DFT results

crystal, symmetry, system, functional, remark, principal ¹⁷O hyperfine value (smallest in size) [MHz], principal ¹⁷O hyperfine value (middle in size) [MHz], principal ¹⁷O hyperfine value (largest in size) [MHz], core-polarization part of the isotropic ¹⁷O hyperfine coupling [MHz]
alpha-quartz SiO2, "P3_221, #154", "Sn_Si–O_i complex, charge +2, spin 1, about C1 symmetry, nucleus: O with 1 Si at 1.62 Å and 1 Sn at 1.94 Å, 2.61 Å from the atom with the most spin", HSE06, -, -0.41, -0.50, -7.25, 1.59
HfO2, "Pca2_1, #29", "C_O–V_O complex, charge -1, spin 1/2, on the O site with 3 Hf at a mean 2.10 Å and the O site with 4 Hf at a mean 2.18 Å, about C1 symmetry, nucleus: O with 3 Hf at 2.05 to 2.17 Å, 3.74 Å from the atom with the most spin", HSE06, this charge is never the stable one; the electron may be partly the host's own, -6.47, -6.62, -14.4, 1.81